Calculated properties

1. c-boron nitride, complex formed by a B vacancy and C on the B site, charge +1, spin 3/2, about Cs symmetry, nucleus: B with 4 N at 1.53 to 1.57 Å, 3.08 Å from the atom with the most spin, mean of 2 alike: r2SCAN on HSE06 geometries (remark: in a test radical the isotropic part was over 25% off the all-electron value) isotropic hyperfine parameter a for ¹¹B -7.24 MHz, dipolar hyperfine coupling T of ¹¹B (A∥ = a_iso + 2T) 1.00 MHz
2. hafnon (hafnium silicate), complex formed by B on the Si site and B on the Si site, charge -1, spin 1/2, about C1 symmetry, nucleus: B with 4 O at 1.50 to 1.51 Å, part of the defect, 3.53 Å from the atom with the most spin: r2SCAN on HSE06 geometries (remark: this charge is never the stable one; in a test radical the isotropic part was over 25% off the all-electron value) isotropic hyperfine parameter a for ¹¹B -1.44 MHz, dipolar hyperfine coupling T of ¹¹B (A∥ = a_iso + 2T) 0.49 MHz
3. diamond (carbon), complex formed by Mg at a substitutional site and B at a substitutional site, charge 0, spin 1/2, about Cs symmetry, nucleus: B with 3 C at 1.52 Å and 1 Mg at 1.88 Å, part of the defect, 3.24 Å from the atom with the most spin: DD-PBE0 on HSE06 geometries isotropic hyperfine parameter a for ¹¹B -5.32 MHz, dipolar hyperfine coupling T of ¹¹B (A∥ = a_iso + 2T) 0.55 MHz, ¹¹B quadrupolar coupling constant CQ 4.95 MHz, local spin population from Voronoi analysis -0.002 electrons
4. zinc-blende GaAs in F-43m, B on Ga's site next to O on As's site, charge 0, spin 1/2, about C3v symmetry, nucleus: B with 3 As at 2.06 Å, part of the defect and with the most spin: DD-PBE0 on HSE06 geometries (remark: this charge is never the stable one) isotropic hyperfine parameter a for ¹¹B 96.9 MHz, dipolar hyperfine coupling T of ¹¹B (A∥ = a_iso + 2T) 28.7 MHz, ¹¹B quadrupolar coupling constant CQ 0.39 MHz, local spin population from Voronoi analysis 0.536 electrons
5. 3C-SiC in F-43m, B on C's site next to P on Si's site, 3C polytype, charge +1, spin 1/2, about Cs symmetry, nucleus: B with 1 P at 1.86 Å and 3 Si at 1.95 to 2.02 Å, part of the defect and with the most spin: PBEsol on HSE06 geometries (remark: probably depends on the cell's size) isotropic hyperfine parameter a for ¹¹B 8.35 MHz, dipolar hyperfine coupling T of ¹¹B (A∥ = a_iso + 2T) 14.6 MHz, ¹¹B quadrupolar coupling constant CQ 1.01 MHz, local spin population from Voronoi analysis 0.212 electrons